Within DFT-PBEsol, AgZnGaS3 in Cm is found to have an energy of formation of -0.61 eV/atom.
Within HSE06+D3, CFN in Imm2, #44 (P = 1 GPa) is found to have a calculated band gap of 7.51 eV.
Pb3SrTa2Se9 in P-3m1, #164 was studied in MACE-MPA-0 (machine-learned potential), where its energy of formation equals -0.60 eV/atom.
Within BLYP, TiMnRuAl in F-43m, #216 (noncoplanar tetrahedral spin state) is found to have a calculated band gap of 0.00 eV.